Simulation summary

HfSTe in P3m1, no. 156, sheet, 2-layer-thick film; rev-vdW-DF2; cleavage energy E_cl 0.4 J m⁻²
VS2 in P-3m1, no. 164, sheet, thickness 1 layer; LDA; cleavage energy E_cl 0.3 J m⁻²
WTe2 in Pmn21, sheet, 2 layers; PBE+D3(BJ); cleavage energy E_cl 0.6 J m⁻²
AlCl3 in C2/m, sheet, 4 layers; r2SCAN+D3(BJ); cleavage energy E_cl 0.2 J m⁻²